Simulation summary

r²SCAN predicts that Ta3Nb5C6Si2 in P3m1 (remark: doubtful) has a density of states within about 0.4 eV of the Fermi energy of 0.373 states/eV per atom. HSE gives the (11-20) surface of In5Te2SeS2 in R-3m (8.3 Å film) a density of states within about 0.2 eV of the Fermi energy of 0.307 states/eV per atom. r2SCAN-L predicts that a sheet of Nb2WS6 in C2/m (1 layer) has a work function of 5.55 eV. HISS+SOC predicts that a thin film exposing the (001) face of AlAgZr (roughly 11 angstroms thick, using the ordered phase's crystallographic axes, outermost silver atoms replaced by gold) has a work function of 4.00 eV. MS-PBEl gives the (0 0 1) facet of monoclinic PtIrCa4 in C2/c, no. 15 (slab thickness = 10.5 Å) a calculated energy band gap of 0.00 eV. r²SCAN gives a molybdenum substitutional on vanadium (site 2 of 2) in orthorhombic IrV2WO8 in Imm2, no. 44 (1 out of 6) a density of states within about 0.4 eV of the Fermi energy of 0.197 states/eV per atom, a DOS spin polarization near EF of 80.55 %, a cell spin magnetic moment of 7.998 μ_B and a largest atomic spin magnetic moment of 1.480 μ_B. HSE predicts that a magnesium substitutional on bismuth in hexagonal Bi2Ge3O9 in P6_3/m, no. 176 (1 out of 4) has a calculated largest energy gap near the Fermi level of 4.168 eV, a calculated electronic gap between occupied and empty levels of 0.363 eV and a largest atomic spin magnetic moment of 0.153 μ_B. HSE gives monoclinic In5P2As2Sb in Cm, no. 8 a calculated largest energy gap near the Fermi level of 0.440 eV and a calculated electronic gap between occupied and empty levels of 0.440 eV. GGA-PBEsol predicts that the (1 0 0) facet of tetragonal AuCs2Br7 in I4/mmm, no. 139 (slab thickness = 8.0 Å) has an E_surf of 0.09 J/m^2. mBEEF gives the (1 1 0) facet of tetragonal Ag5Au4 in I4/mmm, no. 139 (slab thickness = 12.2 Å) (remark: doubtful: it includes the strain energy of another functional's geometry) an E_surf of 0.77 J/m^2. r²SCAN gives Si substituting for Al (site 3 of 4) in InGaAl4Sb6 in P1 (1 in 8) a lattice constant a of 4.414 Å, a cell length b of 7.655 Å, a c lattice constant of 11.63 Å, a ⟨d⟩ from the doped site to its 4 NNs of 2.665 Å and a ΔV/V (per-atom volumes) of 0.198 %. r²SCAN predicts that the (100) surface of CaCu2GeS4 in I-42m (8.7 Å film) has a calculated smallest valence-to-conduction band gap at the same k-point of 1.398 eV. GGA-PBEsol gives Pd substituting for Ta in wolframite-type GaTaO4 in P2/c (1 in 4) a cell spin magnetic moment of 1 μ_B and a largest atomic spin magnetic moment of 0.215 μ_B. revTPSS gives the (0 1 0) facet of orthorhombic Ir2NbYSb2 in Pmn2_1, no. 31 (slab thickness = 9.0 Å) an E_vac − E_VBM of 3.38 eV. WC predicts that the (101) surface of LaPd4Sn2 in I4/mcm (14.6 Å film) (remark: doubtful: it includes the strain energy of another functional's geometry) has an E_surf of 1.40 J/m^2. r²SCAN gives monoclinic Ni8PtY3 in Cm, no. 8 a lattice constant a of 8.557 Å, a cell length b of 4.940 Å and a c lattice constant of 8.603 Å. TASK gives the (11-20) facet of hexagonal Pd3Pt in P-6m2, no. 187 (slab thickness = 4.1 Å) a work function of 4.23 eV. r2SCAN+SOC gives tetragonal Hf7C2N5 in I4/mmm, no. 139 a density of states within about 0.4 eV of the Fermi energy of 0.236 states/eV per atom. r²SCAN gives the (11-20) facet of rhombohedral GaPdSrBa in R3m, no. 160 (slab thickness = 8.9 Å) an E_surf of 0.56 J/m^2. HSE gives a neutral vacancy on the aluminum sublattice (site 2 of 2) in yttrium aluminium monoclinic (YAM) (periodic cell with 60 atoms) a calculated largest energy gap near the Fermi level of 2.852 eV, a calculated electronic gap between occupied and empty levels of 2.361 eV, a cell spin magnetic moment of 3 μ_B and a largest atomic spin magnetic moment of 0.850 μ_B. GGA-PBEsol predicts that Sc3RhNi2Sn3 in P-62m has a formation energy from the elements of -0.77 eV per atom. PET-OMat-S (machine-learned potential) gives tetragonal Cu2Fe4Ti5Zr in I4/mmm, no. 139 a volume of 14.0 Å^3/atom. r²SCAN gives tetragonal Al2CoTa in P4/mmm, no. 123 a density of states within about 0.2 eV of the Fermi energy of 0.416 states/eV per atom and a Fermi-surface average of vF of 3.591 10⁵ m/s. HSE gives the (0001) facet of rhombohedral Sn2AuPd3Sb6 in R-3, no. 148 (slab thickness = 11.3 Å) a work function of 4.34 eV.